Simulation summary

| crystal | space group | system | functional | remark | result |
|---|---|---|---|---|---|
| clean (0001) facet of Co | - | reaction [C4H7O]* + Ru(EtCp)2 → EtCp* + [C4H7O]Ru(EtCp)* (Ru(EtCp)2 = bis(ethylcyclopentadienyl)ruthenium) at a full inhibitor layer of butanal (bound by butanal → C4H7O* + ½ H2; 6.1 per nm²), simulation cell cross-section 1.47 nm² | r2SCAN+rVV10 | not checked against measurements; a structure isn't fully relaxed; a surface atom is drawn up, over an unknown barrier; from a constrained structure, not a true saddle | E_TS − E(separated reactants) 8.13 eV; E_TS − E_IS, with the adsorbed state as initial state (IS) 8.64 eV |
| gas-phase reaction Ti(OEt)4 + HF → TiF(OEt)3 + EtOH | - | - | CCSD(T)//PBE0-D3(BJ) | not checked against measurements; the reactants first form a complex; the barrier from the reactants' complex may be much higher | enthalpy of activation at 298 K (one step, relative to separated reactants) -27.4 kJ/mol |
| clean Si(001)-(2×1) apart from the reaction site | - | reaction CH3* + H* → CH4(g) (recombinative desorption) at facing atoms of two dimer rows (Si-CH3 and Si-H), periodic surface cell, 2.36 nm² | transition-state theory on HSE06-D3(BJ)//r2SCAN+rVV10 | r2SCAN+rVV10 missed its lab check on barriers; a bare dimer is flat rather than buckled in some state; a state with two lone dangling bonds may have a lower, spin-polarized form | log10 of the rate constant in s⁻¹ at 400 °C -8.3; log10 of the rate constant in s⁻¹ at 600 °C -3.3; log10 of the rate constant in s⁻¹ at 800 °C -0.2; log10 of the rate constant in s⁻¹ at 1000 °C 1.9 |
| C | Fd-3m | Cl on C's site, charge -2, spin 1/2, about Cs symmetry, nucleus: C with 4 C at 1.54 to 1.56 Å, 2.55 Å from the atom with the most spin, mean of 2 alike | HSE06 | - | principal ¹³C hyperfine coupling constant of smallest magnitude 10.7 MHz; intermediate-magnitude principal value of the ¹³C hyperfine tensor 11.4 MHz; A(¹³C) principal value (largest in magnitude) 14.2 MHz; core-polarization contribution to the ¹³C isotropic hyperfine coupling constant -0.69 MHz |
| zircon (ZrSiO4) | - | vacancy on the Zr sublattice, charge state -4 | r2SCAN | - | average Bader charge of 4 O atoms 2.2 Å from the defect center -1.44 e; average Bader charge of 4 O atoms 2.5 Å from the defect center -1.45 e; average Bader charge of 2 Si atoms 3.0 Å from the defect center 3.19 e; average Bader charge of 4 Zr atoms 3.5 Å from the defect center 2.72 e; average Bader charge of 2 Si atoms 3.7 Å from the defect center 3.17 e |
| the gas-phase ion-pair formation e⁻ + V(O)H3 → VH3⁺ (rearranged) + O⁻ + e⁻ | - | - | ωB97M-V//ωB97X-D3(BJ) | not checked against measurements; unsure, as CCSD(T) disagrees | thermochemical threshold at 0 K 11.20 eV |
| GaPtZr | P-62m, hexagonal | at the r2SCAN equilibrium geometry | LAK | - | ρλ along the a axis at constant λ 489 ×10⁻¹⁶ Ω m²; product of bulk resistivity and electron mean free path for current along c, with constant mean free path 9.65 ×10⁻¹⁶ Ω m²; resistivity-mean free path product ρλ in the constant-λ approximation (from the orientationally averaged conductivity) 27.8 ×10⁻¹⁶ Ω m² |
| unimolecular decomposition of SnHBr(g) to SnBr(g) and H(g) | - | - | B2GP-PLYP-D3(BJ)//ωB97X-D3(BJ) | not checked against measurements | bond dissociation energy at 0 K 2.40 eV |
| the reaction MoCl5(g) + 5/2 CH3CH(CH3)OH(g) → Mo(s) + 5/2 CH3C(CH3)O(g) + 5 HCl(g) | - | - | r2SCAN+rVV10//rev-vdW-DF2 | this method missed its lab check, putting depositions too far uphill | electronic energy of reaction 2.91 eV; thermodynamic driving force as ΔG of reaction at 200 °C, each gas at 1 bar -0.45 eV; thermodynamic driving force as ΔG of reaction at 300 °C, each gas at 1 bar -1.02 eV; thermodynamic driving force as ΔG of reaction at 400 °C, each gas at 1 bar -1.60 eV |
| CdZrO3 with the perovskite structure | - | R3c, stress-free, axes a_pc ≤ b_pc ≤ c_pc | PBEsol | - | lattice parameter along the a axis 4.008 Å; b 4.008 Å; c-axis lattice constant 4.008 Å; V per formula unit 64.20 Å^3 |
| amorphous TiO2 with 4.1 OH per nm² | - | reaction O-H* + Ru(tmm)(CO)3 → O-Ru(CO)3(tmm·H)* (Ru(tmm)(CO)3 = tricarbonyl(trimethylenemethane)ruthenium) at a full inhibitor layer of acetylacetone (enol) (bound by Hacac + OH* → C5H7O2* + H2O; 2.0 per nm²), less one molecule per cell,, 1.46 nm² cell | rev-vdW-DF2//r2SCAN+rVV10 | not checked against measurements; one patch of a glass that a learned potential made | E_TS − E(separated reactants) 0.47 eV; E_TS − E_IS, with the adsorbed state as initial state (IS) 1.09 eV; TS energy on the inhibited surface relative to that on the uninhibited surface, each at its best site 0.12 eV; reaction energy from the separated reactants to the adsorbed products -0.32 eV |
| sphalerite zinc selenide | - | Fe replacing Zn | DD-RSH-CAM | this method missed its lab check | highest stable charge state 1 e; lowest stable charge state 0.00 e |
| otherwise hydrogen-terminated Ge(001) 2x1 surface | - | reaction GeH4(g) → GeH3* + H* (dissociative adsorption) at the two atoms of one dimer (bare Ge and bare Ge), periodic surface cell, 2.56 nm² | rev-vdW-DF2//r2SCAN+rVV10 | r2SCAN+rVV10 missed its lab check on barriers | surface reaction barrier from the adsorbed reactant, E_act 0.66 eV; saddle-point energy relative to the separated reactants 0.35 eV; E_a,rev 1.80 eV; overall energy barrier (largest rise from any state to a later one) 0.66 eV |
| amorphous In-Ga-Zn oxide (In:Ga:Zn = 2:1:1) | - | O atom (bonded to 2 In and 1 Ga; 3.47 Å from the defect) at an O vacancy holding one H (charge -1; as H on metal; the missing O was bonded to 2 In and 1 Ga; nearest metals Ga at 1.5 Å, In at 1.7 Å, In at 2.3 Å, Ga at 3.8 Å and In at 3.9 Å) | HSE06 on r2SCAN geometries | such values missed their lab check; a learned potential made the glass; metals trap two of the electrons, and in HSE06 such forms are almost never as stable as charge +1 | C_Q (e²qQ/h) of ¹⁷O 5.59 MHz |
| the gas-phase dissociation YI → Y + I | - | - | B2GP-PLYP-D3(BJ)//ωB97X-D3(BJ) | not checked against measurements; includes a large, rough spin-orbit shift; an atom's spin-orbit lowering may be too small | bond dissociation energy at 0 K 3.86 eV |
| dissociation of SiI4* into SiI3* and I* on the Si-terminated (112) surface of tetragonal MoSi2 precovered with 7.3 Si/nm² | - | cell cross-section 1.24 nm^2 | r2SCAN+rVV10//rev-vdW-DF2 | the same calculation in rev-vdW-DF2 missed its lab check on clean surfaces' barriers; the surface itself rearranges; the layer rearranges into a lower form than its reference; the search may have missed a lower arrangement of the layer | E_TS − E(separately adsorbed products) 2.12 eV |
| amorphous Ga-Zn-O with Ga:Zn = 2:1 | - | Ga atom (bonded to 4 O; 3.31 Å from the defect) at interstitial H (charge -1; as H on metal; nearest metals Ga at 1.6 Å, Ga at 2.1 Å, Ga at 2.9 Å, Zn at 3.1 Å and Zn at 3.2 Å) | r2SCAN | such values missed their lab check; a learned potential made the glass; usually not the lowest form at this charge; includes a lasting rearrangement of the glass | ⁷¹Ga NMR quadrupolar coupling parameter C_Q 16.6 MHz; asymmetry parameter of the nuclear quadrupole interaction 0.41 |
| gas-phase dissociative ionization e⁻ + W(NtBu)(NMe2)2 → W(NtBu)(NMe2) + NMe2⁺ + 2 e⁻ | - | - | ωB97M-V//ωB97X-D3(BJ) | not checked against measurements; a ground state's spin is unsure; the ion is taken intact, though it has a lower isomer | thermochemical threshold at 0 K 12.91 eV |
| reaction Rh(acac)3* + O* → Rh(acac)2* + CH3C(O)2CHC(CH3)O* on Rh(111) | - | acac: acetylacetonate | rev-vdW-DF2 | this method puts whole depositions too far uphill | reaction energy with each species adsorbed separately -0.40 eV |
| HfN | Fm-3m | Au migration by the vacancy mechanism, on N's site, paired with a vacancy of N | RPBE on r2SCAN geometries | not checked against measurements; activation energies built on it missed their lab check | barrier to long-range 3D migration 3.24 eV; E_saddle,max (solute hops) − E_min (solute–vacancy pair) 3.24 eV |
| amorphous Si2N2O with 1.7 NH2, 3.4 OH and 3.4 NH per nm² | - | etch step (*NH)2(*O)Si(OH) + HF(g) → (*NH)(*O)SiF(OH) + *NH2 (HF breaking the Si-N back bond, with a neighbouring group of the surface as the proton's relay), at the Si that starts bonded to O at 1.62, O at 1.66, N at 1.70 and N at 1.73 Å, whose 1.70 Å bond breaks, 1.18 nm² cell | r2SCAN+rVV10 | its edge-sharing tetrahedra may be unusually reactive; one patch of a glass that a learned potential made; one site of one small amorphous model; the surface is metastable, as it has a lower form | newly formed Si–F bond distance in the product state 1.59 Å; length of the new N-H bond in the product (shorter of two) 1.01 Å; length of the new N-H bond in the product (longer of two) 1.02 Å |
| Ni-doped polar orthorhombic HfO2 (Pca2₁) with Ni on 9.38% of cation sites and charge-compensating vacancies on 4.69% of O sites | - | zero stress, single Hf29Ni3O61 SQS, lowest-energy unconstrained switching path found, 32 f.u. reversed | HSE06 on r2SCAN+rVV10 geometries | - | theoretical VBM–CBM gap (at the transition state) 3.90 eV |
| amorphous phase of InGaZnO4 (3 K/ps quench) | - | Zn atom (bonded to 4 O at 1.94 to 1.99 Å), quenched structure 2, no defects | HSE06 on r2SCAN geometries | such values missed their lab check; a learned potential made the glass | C_Q(⁶⁷Zn) 20.5 MHz |
| TiBr2 (titanium dibromide) | P-3m1, trigonal | - | RPBE//rev-vdW-DF2 | not checked against measurements; has imaginary modes; open d shells are described poorly without a U | formation energy per atom (from solid Ti and Br₂ gas) -0.96 eV atom⁻¹ |